First-principles data

Task: estimate the r2SCAN result for the point defect Co_Fe (next to 4 Fe and 8 Pt) in Fe3Pt5 (C2/c) (on 1 of 12 sublattice sites).
Answer: lattice constant a 10.45 Å, lattice constant b 9.493 Å, lattice constant c 5.198 Å, mean distance from the doped site to its 12 nearest neighbours 2.682 Å and change in volume per atom -0.257 %

Task: estimate the r2SCAN result for the point defect Se_S (site 2 of 3) in Pb3S4Sn (Pmn2_1) (on 1 of 16 sublattice sites).
Answer: lattice constant a 11.92 Å, lattice constant b 6.032 Å, lattice constant c 5.978 Å, mean distance from the doped site to its 6 nearest neighbours 3.042 Å and change in volume per atom 0.561 %

Q: What does r2SCAN give for Ag2In3La3Rh (P-62m)?
A: The lattice constant a is 7.627 Å, the lattice constant c is 4.487 Å, the density is 7.933 g/cm³, the mean distance to the nearest neighbour is 2.955 Å and the shortest distance between two atoms is 2.872 Å.

Q: What does r2SCAN give for the point defect Pb_Ti (site 1 of 6) in CN3Ti6V2 (Cm) (on 1 of 18 sublattice sites)?
A: The lattice constant a is 9.800 Å, the lattice constant b is 4.015 Å, the lattice constant c is 8.595 Å, the mean distance from the doped site to its 3 nearest neighbours is 2.488 Å and the change in volume per atom is 2.370 %.

Q: What does r2SCAN give for Au8In3La3 (C2/m)?
A: The lattice constant a is 14.69 Å, the lattice constant b is 9.895 Å and the lattice constant c is 4.652 Å.

Task: estimate the HSE06 result for Ag substituting for Li in LiMnO2 (Fddd) (1 in 8).
Answer: lattice constant a 8.086 Å, lattice constant b 8.082 Å, lattice constant c 9.478 Å, mean distance from the doped site to its 6 nearest neighbours 2.324 Å and change in volume per atom 5.159 %

Task: estimate the r2SCAN result for the point defect Hf_Cu in stannite Cu2GeSe4Zn (I-42m) (on 1 of 8 sublattice sites).
Answer: lattice constant a 5.652 Å, lattice constant c 11.43 Å, mean distance from the doped site to its 4 nearest neighbours 2.524 Å and change in volume per atom 4.703 %

Q: What does r2SCAN give for the point defect Ge_In in BaHInSn (P3m1) (on 1 of 9 sublattice sites)?
A: The lattice constant a is 4.773 Å, the lattice constant c is 5.420 Å, the mean distance from the doped site to its nearest neighbour is 1.674 Å and the change in volume per atom is -0.589 %.

Q: What does r²SCAN+D3(BJ) give for the point defect As_Se in Hf2S4Se2Ti (P-3m1) (on 1 of 8 sublattice sites)?
A: The lattice constant a is 3.585 Å, the lattice constant c is 17.78 Å, the mean distance from the doped site to its 3 nearest neighbours is 2.694 Å and the change in volume per atom is -0.577 %.

Task: estimate the r2SCAN result for the point defect La_Ba in Ba2CaS3 (P-3m1) (x_La = 25%).
Answer: lattice constant a 4.280 Å, lattice constant c 10.65 Å, mean distance from the doped site to its 6 nearest neighbours 2.972 Å and change in volume per atom -4.852 %

Q: What does r2SCAN give for FrMnSb (P4/nmm)?
A: The lattice constant a is 4.777 Å and the lattice constant c is 9.439 Å.

Task: estimate the HSE06 result for the point defect Zn_Cd in CdF6MgRb2 (Fm-3m) (on 1 of 4 sublattice sites).
Answer: lattice constant a 8.439 Å, mean distance from the doped site to its 6 nearest neighbours 2.103 Å and change in volume per atom -2.233 %

Task: estimate the HSE06 result for Mg5CrSi6O18 (Imm2) (close pair).
Answer: lattice constant a 8.042 Å, lattice constant b 13.37 Å, lattice constant c 9.146 Å and shortest distance between the two Cr atoms 2.707 Å

Q: What does r2SCAN give for the point defect Sr_Ca in CaCu4In (F-43m) (on 1 of 4 sublattice sites)?
A: The lattice constant a is 7.229 Å, the mean distance from the doped site to its 16 nearest neighbours is 3.076 Å and the change in volume per atom is 1.757 %.

Q: What does r2SCAN give for the point defect Al_Ga (next to 6 Ga, 6 Pd and 1 Pt) in Ga4Pd3Pt (R3) (on 1 of 16 sublattice sites)?
A: The lattice constant a is 6.953 Å, the lattice constant c is 8.456 Å, the mean distance from the doped site to its 13 nearest neighbours is 2.805 Å and the change in volume per atom is -0.164 %.

Task: estimate the PBEsol result for Fe5Ir (Cmmm).
Answer: lattice constant a 4.041 Å, lattice constant b 8.642 Å, lattice constant c 4.040 Å, density 11.10 g/cm³, mean distance to the nearest neighbour 2.461 Å and shortest distance between two atoms 2.442 Å